First-principles data

harmonic transition-state theory on RPBE//rev-vdW-DF2 gives SiFI* decomposition to SiF* + I* on the Si termination of C49-TiSi2(021) in the a < c < b cell setting (remark: the saddle has no imaginary mode on a rigid slab; the surface itself rearranges; the barrier may be too low, as DFT didn't follow the whole path) a log10 of the rate constant of the forward reaction in s⁻¹ at 200 °C of 8.6, a log10 of the rate constant of the forward reaction in s⁻¹ at 300 °C of 9.3, a log10 of the rate constant of the forward reaction in s⁻¹ at 400 °C of 9.8 and a log10(k_rev/s⁻¹) at 300 °C, per site at unit coverages of 4.3.
ωB97M(2)//PBE0-D3(BJ) predicts that the gas-phase reaction Bi(NEt2)3 + NH3 → Bi(NH2)(NEt2)2 + HNEt2 (remark: not checked against measurements; the barrier from the reactants' complex may be much higher) has an enthalpy of activation, ΔH‡, at T = 298 K for a single step, with separated reactants as the zero of enthalpy of 59.3 kJ/mol.
rev-vdW-DF2 predicts that MoO2I2* + Si(CH3)3* → MoO2I* + SiI(CH3)3* on Mo(110) (remark: this method puts whole depositions too far uphill; a bond is so stretched that an adsorbate may be little more than its pieces) has a reaction energy E_rxn, non-interacting separate adsorbates of 1.47 eV.
r²SCAN+rVV10 gives tetragonal (P42/nmc) ZrO2 with Ca on 3.12% of the cation sites and compensating vacancies on 1.56% of the O sites (clamped to the polar phase's (111) plane at +3% biaxial strain, in its own lowest orientation, one quasi-random Zr31CaO63 cell) (remark: this method missed its lab check; the tetragonal cell is distorted, and is tetragonal only on average) a total energy difference with respect to the Pca2_1 ferroelectric film of -1.3 meV per formula unit.
B2GP-PLYP-D3(BJ)//ωB97X-D3(BJ) gives the gas-phase dissociative ionization e⁻ + AlH3(NMe3) → AlH2(NMe3)⁺ + H + 2 e⁻ (remark: not checked against measurements) a minimum energy thermochemically required for the reaction at 0 K of 8.84 eV.
r²SCAN-D4//ωB97X-D3(BJ) predicts that the gas-phase ion-pair formation e⁻ + IrCp(NH3) → Ir(NH3)⁺ + Cp⁻ + e⁻ (remark: not checked against measurements) has a minimum energy thermochemically required for the reaction at 0 K of 8.86 eV.
r2SCAN gives Al (space group Fm-3m) (pure shear stress on the (111) plane in the [-1-12] direction) a τ_true at shear strain γ = 1.4% of 0.58 GPa, a τ_true at shear strain γ = 3.5% of 1.47 GPa, a τ_true at shear strain γ = 7% of 2.97 GPa, a τ_true at shear strain γ = 10.5% of 4.48 GPa and a τ_true at shear strain γ = 14% of 5.70 GPa.
HSE06 on r²SCAN geometries gives a metal with a share of the trapped electrons at interstitial H (charge -1; with two electrons trapped on metals) in amorphous In-Ga-Zn oxide (In:Ga:Zn = 4:2:3) (remark: such values missed their lab check, which had only other elements; a learned potential made the glass; most sites may ionize in a larger cell; some sites include a lasting rearrangement of the glass; most sites are probably less stable than at charge +1) an average absolute ¹¹⁵In quadrupole coupling constant C_Q for the 5 sites where In is bonded to 5 O of 150 MHz.
RPBE on r²SCAN geometries gives Fe on Zr's site at the I2 stacking fault on (0001) in Zr (space group P6_3/mmc) (remark: not checked against measurements) a ΔE_seg (site adjacent to the fault plane, nearest position, negative = segregation favored) of -0.080 eV and a ΔE_seg (most favorable site near the fault, negative = segregation favored) of -0.108 eV.
HSE06 predicts that substitutional C on the N site in the TiN(111)/orthorhombic Hf0.5Zr0.5O2/TiN(111) stack with 5.6 extra O atoms per nm² (in the electrode, 1.1 Å from interface 1, coordinated by 6 Ti, 6.3×10¹³ cm⁻²) (remark: one site in one model; run without spin; not checked against measurements) has a formation energy at the electrode Fermi level, referenced to graphite and molecular N2 of 1.28 eV.
rev-vdW-DF2 predicts that the reaction CH3C(CH)CH3* → CH3C(C)CH3* + H* on Ru(10-15) has a length of the breaking C-H bond in the transition state of 1.52 Å, a magnitude of the imaginary vibrational wavenumber at the saddle point, slab kept rigid of 750 cm-1, a transition-state net Bader charge of the adsorbate of -0.50 e and a ΔE_ZPE‡ for the forward reaction of -0.11 eV.
HSE06 predicts that a nearest-neighbor V(N)–V(Si) pair in beta-Si3N4 (energetically preferred configuration in each charge state) (remark: not checked against measurements) has a transition level ε(0/−) measured from the VBM of 1.25 eV, a ∂(ε(0/-1) − E_VBM)/∂P of -86 meV/GPa and a pressure coefficient of the energy separation from the (0/-1) level up to the CBM of 100 meV/GPa.
r²SCAN with HSE06 band edges predicts that Pd(i) in bixbyite Y2O3 (remark: a lower state may be missing; less sure for a partly filled d or f shell; a charge may not be stable; the carriers may be the host's own; the host's gap may be too narrow) has a transition level ε(2−/3−) measured from the VBM of 5.57 eV and a transition level ε(2−/3−) measured down from the CBM of 0.08 eV.
PBEsol predicts that the step along [1-10] on the (110) surface of MoSi2 (C11b structure, unreconstructed, one layer high, from the vicinal (2 2 -1) surface with terraces 15.6 Å wide, lowest-energy edge termination in PBEsol at midway chemical potentials, whose least coordinated atom is Si with 5 neighbours, with 1 more Si atom per period than the crystal and its terraces would have, mean over the Si atoms with 8 neighbours within 3.13 Å) has an outward relaxation perpendicular to the vicinal surface relative to the bulk-terminated position of -0.01 Å and a mean bond strain with respect to the bulk crystal of -0.1 %.
PBEsol on HSE06 geometries gives Fe on Si's site in Si2N2O (space group Cmc21) (charge 0, spin 2, about C1 symmetry) a sum of Fe atomic spin populations of 3.08 electrons, a sum of N atomic spin populations of 0.59 electrons, a sum of O atomic spin populations of 0.21 electrons and a sum of Si atomic spin populations of 0.13 electrons.
transition-state theory on r²SCAN+rVV10 predicts that Mo(CO)6 adsorbed on a full inhibitor layer of pivalic acid (bound by tBuCOOH + OH* → C5H9O2* + H2O; 2.8 per nm²) on a-SiO2 (4.1 OH/nm²) (supercell area 1.45 nm², p_gas = 10 Pa) (remark: not checked against measurements; one patch of a glass that a learned potential made; the slab has a lower form; with estimated vibrations) has a log10(equilibrium coverage) of the molecularly adsorbed species at 250 °C, as a fraction of sites and with reactions neglected of -8.0.
HSE06 predicts that interstitial P in 3C-SiC (space group F-43m) (with the pure elements as reservoirs) (remark: a lower state may be missing; the guest may have taken a host atom's site; not checked against measurements) has a defect formation energy at the valence band maximum (q = +3) of 4.83 eV.
HSE06 predicts that a nearest-neighbor In(Ga)–V(Ga) pair in monoclinic Ga2O3 (energetically preferred configuration in each charge state) (remark: the supercell may bias an open shell's anisotropy; not checked against measurements) has a thermodynamic transition level ε(-1/-2) relative to the valence band maximum at a hydrostatic volumetric strain of -1.5% of 2.081 eV, a thermodynamic transition level ε(-1/-2) relative to the valence band maximum at a hydrostatic volumetric strain of +1.5% of 1.999 eV, a Fermi level above E_V at which the stable charge state changes between -1 and -2, with -2% biaxial strain in the (001) plane of 1.990 eV, a Fermi level above E_V at which the stable charge state changes between -1 and -2, with +2% biaxial strain in the (001) plane of 1.917 eV, a thermodynamic transition level ε(-1/-2) relative to the valence band maximum, uniaxial stress along [100] giving -1% strain of 2.096 eV and a thermodynamic transition level ε(-1/-2) relative to the valence band maximum, uniaxial stress along [100] giving +1% strain of 1.979 eV.
TASK on r²SCAN+rVV10 geometries predicts that a short-circuited Ru(0001)/wurtzite AlN(0001)/Ru(0001) capacitor (10 cation planes thick, hcp Ru strained to fit the film, abrupt single-domain model) (remark: the same calculation in r2SCAN+rVV10 missed its lab check; sensitive to the k-mesh; includes any change in the interface's bonding) has a change in electron Schottky barrier height on polarization reversal (P away from minus toward the electrode) of -0.15 eV.
DD-r²SCAN predicts that Ga(In) in c-In2O3 (6-fold O-coordinated In site, mean distance 2.18 Å, total magnetic moment 1 μB for q = +1 and 0 μB for q = 0) (remark: from an extrapolated curve; such values missed their lab check) has a lattice relaxation energy in charge state +1, starting from the relaxed structure of charge state 0 of 0.95 eV and a S (q = +1, from the q = 0 geometry) of 30.
ωB97M-V//ωB97X-D3(BJ) gives the gas-phase dissociation Si(vinyl)Cl2⁺ → SiCl2 + C2H3⁺ (remark: not checked against measurements) a reaction energy for dissociation at 0 K of 3.71 eV.
r²SCAN+rVV10 predicts that SiH2(NHtBu)2 adsorbed on amorphous HfO2 with 6.7 OH per nm² (coverage 0.42 per nm², intact) (remark: one small patch, and a learned potential made the glass) has a net atoms-in-molecules (Bader) charge on the adsorbate of 0.06 e and a vacuum level shift upon adsorption of -0.26 eV.
ωB97M(2)//PBE0-D3(BJ) gives the gas-phase reaction ZnMe(NMe2) → ZnHMe + MeN=CH2 (remark: not checked against measurements) a ΔrH(298 K) of 106.0 kJ/mol.
HSE06+rVV10 on r²SCAN+rVV10 geometries predicts that Ir adatom on free-standing 1H-MoSe2 monolayer with a MoSe_3 vacancy cut from the upper face, one Mo removed with three of its Se neighbours (remark: not checked against measurements; the top is a crossing of two electronic states; leaving the opening costs more) has a penetration barrier from above, relative to the landing site of 0.22 eV and an E_a for penetration of the sheet from below, from the landing site of 0.13 eV.